Simulation summary

DFT (r2SCAN) gives orthorhombic Mg3Pt4Ga4 (No. 71) a plasma frequency of 4.70 eV, an rms Fermi velocity ⟨v_F²⟩^(1/2) of 6.39 ×10⁵ m/s, a product of resistivity and mean free path of 15.2 ×10⁻¹⁶ Ω m², a lowest Drude plasma frequency of 4.68 eV, a largest intraband plasma frequency of 4.72 eV and a ρ × λ (best axis) of 13.7 ×10⁻¹⁶ Ω m².